Simulation summary

r²SCAN run on Sn2SiS4 (space group P21/m) finished: r2SCAN Eg w/o SOC = 1.63 eV; vs experiment: Sn2SiS4 (monoclinic, P21/c): band gap = 2.0 eV
r2SCAN+rVV10 run on Ba6 Se1 Te5 (space group C2/m) finished: E(VB) − E(VB−1) = 0.00 eV
r2SCAN+rVV10 shifted to the HSE06 gap run on K1 Rb2 S4 U1 (space group P2/m) finished: refractive index at 589 nm for light polarized at 53° to a = 2.04, index of refraction for b-polarized light (589 nm) = 2.25, n at 589 nm along the indicatrix axis 35° from the crystallographic c axis = 2.33
r²SCAN run on Ho2 Pb1 S4 (space group Pnma) finished: density of states effective mass for electrons = 4.4 m₀, conduction-band effective DOS at room temperature = 2.3e+20 per cm³, energy separation to the next conduction band = 0.00 eV, mh* = 1.9 m₀, valence band DOS mass = 3.1 m₀, effective density of states at the valence band edge at room temperature = 1.4e+20 per cm³
r²SCAN run on MgZrAg2 (space group Fm-3m) finished: K0 = 100 GPa
r2SCAN+U run on Ni2 O7 V2 (space group C2/m) finished: slope of Eg versus pressure = -17.1 meV/GPa, computed V(dE_g/dV) = 2.26 eV, computed volume deformation potential of the minimum direct band gap = 2.18 eV, logarithmic volume derivative of the magnetic moment = 0.05, bulk modulus (K) = 133 GPa
r2SCAN+rVV10 run on Ba4 Bi1 O1 Sb1 (space group I4mm) finished: effective mass of conduction electrons within the a–b plane = 0.19 m₀, electron effective mass along c = 0.90 m₀
r²SCAN run on ZrMoFe (space group Amm2) finished: Fermi-level DOS projected onto Zr 4d orbitals (per eV per Zr atom) = 0.69, Fermi-level DOS projected onto Mo 4d orbitals (per eV per Mo atom) = 0.61, Fermi-level DOS projected onto Fe 3d orbitals (per eV per Fe atom) = 0.55